Calcium substituting for silicon (Ca_Si) in 4H-SiC (P6₃mc, No. 186) (4H polytype, charge +1, spin 3/2, on the quasi-cubic site of Si, about Cs symmetry, nucleus: C with 4 Si at 1.86 to 1.90 Å, 5.54 Å from the atom with the most spin, mean of 2 alike) was studied in r²SCAN on HSE06 geometries (remark: a state with opposed spins is lower; the ground state is unsure), where its ∫(ρ↑ − ρ↓) dV over the atom's Voronoi cell equals 0.063 electrons.

Ca-doped antipolar orthorhombic Pbca Hf₀.₅Zr₀.₅O₂ with 6.25% Ca on the cation sites and 3.12% charge-compensating O vacancies on the O sites (in-plane cell vectors of the polar phase's (111) plane scaled by -2% biaxial strain, own orientation of lowest energy, one special quasi-random Hf₁₅Zr₁₅Ca₂O₆₂ cell) was studied in r²SCAN+rVV10 (remark: not checked against measurements), where its relative energy with respect to the ferroelectric Pca2_1 film equals -23.6 meV per formula unit.

An In atom (bonded to 6 O; 3.80 Å from the defect) at an O vacancy holding one H (charge +1; as H on metal; the missing O was bonded to 1 In, 2 Ga and 1 Zn; nearest metals Ga at 1.8 Å, In at 2.3 Å, Ga at 2.8 Å, Zn at 2.9 Å and Zn at 3.2 Å) in amorphous oxide with a metal composition of In:Ga:Zn = 1:4:1 was studied in HSE06 on r²SCAN geometries (remark: such values missed their lab check, which had only other elements; a learned potential made the glass), where its QCC C_Q for In-115 equals 205 MHz.

Within HISS, gold substituting for gallium (Au_Ga) in zinc-blende GaAs (total magnetic moment 2 μB for q = 0 and 1 μB for q = -1) (remark: the spin is unsure; such values missed their lab check) is found to have an E_em^vert (e⁻ capture, initial q = 0) of 1.09 eV, a vertical optical transition energy for electron ionization at q = -1 of 1.36 eV, a vertical emission energy for recombination of a valence band hole with the defect in charge state -1 of 0.35 eV and a vertical photoionization energy for hole emission from charge state 0 of 0.63 eV.

Within r2SCAN meta-GGA, B diffusion along the Σ7 (321)[-111] symmetric tilt grain boundary in bcc Mo (remark: this method missed its lab check) is found to have a substitutional B energy relative to the most stable B site there of 1.13 eV and an interstitial B energy relative to the most stable B site there of 0.00 eV.

Within r²SCAN + harmonic transition-state theory, a near-interface Ga dangling bond with three As back-bonds at Al₂O₃/In₀.₅Ga₀.₅As(110) (1.2 Å into the In0.5Ga0.5As from interface 1, the upper (110) face of In0.5Ga0.5As against Al2O3, total charge +1, reaction: Ga-H + H in a bond of the channel → bare Ga + H2) (remark: one path at one site in one model; the bonds that change differ from those named; the reactants have a lower arrangement; only H's modes are counted; no tunnelling; not checked against measurements) is found to have a ratio of forward rate constants for H and D, k_f(H)/k_f(D), at 125 °C of 2.2 and a ratio of forward rate constants for H and D, k_f(H)/k_f(D), at 400 °C of 1.8.

Within optB88-vdW//rev-vdW-DF2, IrF₆ on Al/Ir-terminated IrAl(110) at an initial Al adatom coverage of 3.9 × 10¹⁴ cm⁻² (slab cell with a surface area of 1.02 nm²) (remark: the same calculation in rev-vdW-DF2 missed its lab check on clean surfaces; an adsorbed state may be short-lived; it may split as it lands) is found to have a chemisorption or physisorption energy (negative if bound) of -8.13 eV.

Within r2SCAN meta-GGA, an O atom (bonded to 1 In and 3 Ga; 2.83 Å from the defect) at an O vacancy holding two H (charge +2; as one H on metal and a hydroxyl; the missing O was bonded to 3 Ga; nearest metals Ga at 1.9 Å, Ga at 2.2 Å, Ga at 2.3 Å, In at 3.5 Å and Ga at 3.7 Å) in amorphous In-Ga oxide (In:Ga = 1:5) (remark: such values missed their lab check; a learned potential made the glass; the sign means little, as η is near 1) is found to have a C_Q (e²qQ/h) of ¹⁷O of -2.56 MHz and a quadrupolar asymmetry parameter η_Q of 0.98.